{"formula": "Al2NP", "sg": "R3m", "case": "neutral P vacancy, 28-atom cell", "xc": "PBE+D4", "computed maximum gap around the Fermi energy [eV]": 0.320, "computed HOMO-LUMO energy gap ΔEHL [eV]": 0.082}
{"formula": "ordered Sn₀.₅Si₀.₅O₂", "sg": "Pc", "case": "N_O (site 3 of 4), 12.5% N doping", "xc": "PBE0", "computed maximum gap around the Fermi energy [eV]": 3.959, "computed HOMO-LUMO energy gap ΔEHL [eV]": 3.959, "net spin magnetic moment per cell [μ_B]": 1, "maximum site-projected spin moment [μ_B]": 0.604}
{"formula": "ordered MgGe₀.₅Si₀.₅N₂", "sg": "Pc", "xc": "r2SCAN meta-GGA", "computed maximum gap around the Fermi energy [eV]": 3.978, "computed HOMO-LUMO energy gap ΔEHL [eV]": 3.978}
{"formula": "CuPt-ordered Ga₀.₅Al₀.₅As", "case": "Si_Al, 1 out of 7", "xc": "DFT (PBEsol)", "computed maximum gap around the Fermi energy [eV]": 0.820, "computed HOMO-LUMO energy gap ΔEHL [eV]": 0.000}
{"formula": "rock-salt MgS", "sg": "Fm-3m", "case": "neutral S vacancy, 32-atom cell", "xc": "HSE03", "computed maximum gap around the Fermi energy [eV]": 1.764, "computed HOMO-LUMO energy gap ΔEHL [eV]": 1.764}
{"formula": "ordered Sn₀.₅Ge₀.₂₅Si₀.₂₅O₂", "sg": "C2", "xc": "DFT (PBE)", "computed maximum gap around the Fermi energy [eV]": 2.537, "computed HOMO-LUMO energy gap ΔEHL [eV]": 2.537}
{"formula": "Li6CaCl8", "sg": "Fm-3m", "xc": "HSE06@PBE", "computed maximum gap around the Fermi energy [eV]": 7.798, "computed HOMO-LUMO energy gap ΔEHL [eV]": 7.798}
{"formula": "hexagonal ZnSe", "case": "Mg_Zn, 1 out of 18", "xc": "DFT (PBE)", "computed maximum gap around the Fermi energy [eV]": 1.238, "computed HOMO-LUMO energy gap ΔEHL [eV]": 1.238, "measured": "undoped ZnSe (wurtzite, P63mc): band gap 2.8 eV (300 K, direct)"}